Simulation summary

When MoS2Br12 (C2/m) is calculated with r²SCAN+U+rVV10, the ΔE to next VB (same spin) is 0.10 eV.